## tetragonal HfO$_{2}$, (100) surface plane, 7.2-Å-thick slab
optB88-vdW results
remark: doubtful: it includes the strain energy of another functional's geometry
surface energy per unit area: 1.35 J/m^2

## hexagonal NbSi$_{2}$, (0001) surface plane, 13.1-Å-thick slab
DFT (r2SCAN) results
remark: doubtful: it includes the strain energy of another functional's geometry
surface energy per unit area: 2.36 J/m^2